crystal & case & theory & remark & result \\
\hline
aqueous reaction of water with the SiO$_2$ model cluster Si(OSiH$_3$)$_3$-OSiH$_3$ that breaks the Si–O bond & model with 3 extra explicit waters, reacting associatively in pure water & ωB97M-V/C-PCM//B3LYP-D4 & this method missed its lab check; the change with temperature is unreliable & base-10 logarithm of the per-bond Eyring rate (s⁻¹) in neat water at 80 °C -3.3; base-10 logarithm of the per-bond Eyring rate (s⁻¹) in neat water at 160 °C -2.3 \\
aqueous cleavage of the Si-O bond of Si(CH3)3-OSi(OH)3 (a cluster model of a silylated oxide or low-k film) by NH3 & adduct-free direct pathway, 1 M etchant, 3 added explicit waters & PBE0-D3(BJ)/SMD//B3LYP-D4 & this method missed its lab check; the change with temperature is unreliable & log10 of the per-bond transition state theory rate in s⁻¹ at 80 °C in 1 M etchant -4.8 \\
splitting of the Si–Si linkage in SiH$_2$(SiH$_3$)-SiH$_3$ (a molecular model of silicon) by the combined action of HF and ethanoic acid in water & with 3 extra water molecules treated explicitly, 1 mol L⁻¹ preassembled etchant, via an associative pathway & PBE0-D3(BJ)/SMD//B3LYP-D4 & this method missed its lab check; the change with temperature is unreliable & log10 of the per-bond transition state theory rate in s⁻¹ at 80 °C with 1 M preformed etchant complex -4.5 \\
splitting of the silicon model compound SiH(SiH$_3$)$_2$-SiH$_3$ at the Si-Si bond by the H$_2$F$_3$⁻ anion in water & extra explicit waters: 3, etchant: 1 M, mechanism: associative & PBE0-D3(BJ)/SMD//B3LYP-D4 & this method missed its lab check; the change with temperature is unreliable & log10 of the per-bond transition state theory rate in s⁻¹ at 80 °C in 1 M etchant -6.3 \\
Si-H bond breaking in Si(OH)$_3$-H (etch species: OH⁻, solvent: water) & extra explicit waters: 3, etchant: 1 M, mechanism: associative & PBE0-D3(BJ)/SMD//B3LYP-D4 & this method missed its lab check; the change with temperature is unreliable & log10 of the per-bond transition state theory rate in s⁻¹ at 80 °C in 1 M etchant 5.0 \\
cleavage of the Ge–Si bond by aqueous OH⁻ in the GeHF$_2$-SiH$_3$ cluster model of SiGe & extra explicit waters: 3, etchant: 1 M, mechanism: associative & DLPNO-CCSD(T)/CBS//B3LYP-D4 plus ωB97M-V/SMD solvation & this method missed its lab check; the change with temperature is unreliable; rough, as its top isn't a saddle; ωB97M-V's barriers for Ge and SiGe are far above those from measured etch rates & log10 of the per-bond transition state theory rate in s⁻¹ at 80 °C in 1 M etchant -6.2 \\
hydrolytic cleavage of Ge–H by liquid water in the GeH(SiH$_3$)F–H cluster representing SiGe & model with 3 extra explicit waters, reacting associatively in pure water & LC-ωPBE-D3(BJ)/SMD//B3LYP-D4 & this method missed its lab check; the change with temperature is unreliable; ωB97M-V's barriers for Ge and SiGe are far above those from measured etch rates & base-10 logarithm of the per-bond Eyring rate (s⁻¹) in neat water at 80 °C -8.7; base-10 logarithm of the per-bond Eyring rate (s⁻¹) in neat water at 160 °C -6.2 \\
the aqueous cleavage of the Si-O bond of Si(OH)2F-OSi(OH)3 (a cluster model of SiO2) by HF & 3 further explicit waters, etchant at 1 mol/L, associative path & r2SCAN-D4/SMD//B3LYP-D4 & this method missed its lab check; the change with temperature is unreliable & log10 of the per-bond transition state theory rate in s⁻¹ at 80 °C in 1 M etchant 6.2 \\
the aqueous cleavage of the Nb-N bond of NbO(OH)2-NHNbO(OH)2 (a cluster model of the oxidised surface of a nitride of Nb) by HF2⁻ & 3 further explicit waters, etchant at 1 mol/L, a path on which the metal first binds the new group & LC-ωPBE-D3(BJ)/SMD//B3LYP-D4 & this method missed its lab check; the change with temperature is unreliable; the metal has fewer neighbors than in many solids, so may react far more easily than its film; the metal may hold too few waters; ωB97M-V's barriers on metals are below measured ones; forms with a further bridge, which can be much lower, were left out & log10 of the per-bond transition state theory rate in s⁻¹ at 80 °C in 1 M etchant 7.1 \\
Ge–Ge oxidation in GeH$_2$F–GeH$_3$ (Ge cluster model) by CH3CO3H(aq) & 3 extra explicit H2O, [etchant] = 1 M, multistep oxidation pathway & ωB97M-V/C-PCM//B3LYP-D4 & this method missed its lab check; the change with temperature is unreliable; probably too high, as this functional overestimates saddles with a long O-O bond; ωB97M-V's barriers for Ge and SiGe are far above those from measured etch rates & log10 of the per-bond transition state theory rate in s⁻¹ at 80 °C in 1 M etchant -8.5 \\
aqueous reaction of water with the SiCN model cluster Si(NH$_2$)$_3$-NHSi(CH$_3$)$_3$ that breaks the Si–N bond & model with 3 extra explicit waters, reacting associatively in pure water & r2SCAN-D4/SMD//B3LYP-D4 & this method missed its lab check; the change with temperature is unreliable; ωB97M-V's Si-N barriers are far below those from measured etch rates & base-10 logarithm of the per-bond Eyring rate (s⁻¹) in neat water at 80 °C 1.6; base-10 logarithm of the per-bond Eyring rate (s⁻¹) in neat water at 160 °C 2.0 \\
the aqueous cleavage of the Zn-O bond of Zn(OH)(H2O)2-OZn(OH)(H2O)2 (a cluster model of an oxide of In, Ga, Zn or Sn, such as IGZO or ITO) by oxalic acid & 3 further explicit waters, etchant at 1 mol/L, a path on which the metal first binds the new group & LC-ωPBE-D3(BJ)/SMD//B3LYP-D4 & this method missed its lab check; the change with temperature is unreliable; the metal has fewer neighbors than in many solids, so may react far more easily than its film; the metal may hold too few waters; ωB97M-V's barriers on metals are below measured ones; forms with a further bridge, which can be much lower, were left out & log10 of the per-bond transition state theory rate in s⁻¹ at 80 °C in 1 M etchant 9.5 \\